Calculated properties

| Formula | Symmetry | Method | Distance between nearest sulfur atoms [Å] | NN Rh–S separation [Å] |
|---|---|---|---|---|
| RhS2 | Pa-3 | r2SCAN | 2.14 | 2.42 |